Computed values

Task: estimate the HSE06 on r²SCAN geometries result for Zn2SnO4 (P4122) with 25% Ti substitution for Sn (3.1×10²¹ cm⁻³) (periodically repeated neutral dopants, lattice constants fixed at the undoped r2SCAN values, no SOC) (remark: not checked against measurements).
Answer: relative conduction band velocity at E_F assuming one electron per dopant (doped over undoped, with the dopant-array band-folding correction) 0.83, spectral weight of the unfolded conduction band at the hypothetical E_F for n = N_dopant 66 %, Ti character of the conduction band at the Fermi level corresponding to one electron per dopant 19 % and site-projected conduction-band weight (replaced atom, before doping, at the level reached with one electron per dopant) 6.1 %

Task: estimate the LAK on r²SCAN geometries result for diamond (Fd-3m structure) in which arsenic substitutes for 3.12% of the carbon atoms (5.5×10²¹ impurities per cubic centimeter) (periodically repeated neutral dopants, lattice constants fixed at the undoped r2SCAN values, no SOC) (remark: not checked against measurements).
Answer: ratio of doped to pristine band group velocity at the Fermi level, with supercell folding corrected for 0.95, retained spectral weight (unfolded band, Fermi surface) 92 %, As contribution to the band at the Fermi level 15 % and fraction of the band on the replaced host atom prior to doping, at the Fermi surface 3.1 %

Task: estimate the TASK on r²SCAN geometries result for InGaZnO4 (R3m) containing 3.1×10²¹ cm⁻³ of Ge_Zn defects (25% of Zn sites) (gallium and zinc occupying different crystal layers, neutral dopant superlattice, r2SCAN cell parameters of the undoped host, site symmetry m (C_s), SOC excluded) (remark: not checked against measurements; the host is distorted throughout the cell).
Answer: relative conduction band velocity at E_F assuming one electron per dopant (doped over undoped, with the dopant-array band-folding correction) 0.89, spectral weight of the unfolded conduction band at the hypothetical E_F for n = N_dopant 71 %, Ge character of the conduction band at the Fermi level corresponding to one electron per dopant 4.7 % and site-projected conduction-band weight (replaced atom, before doping, at the level reached with one electron per dopant) 1.9 %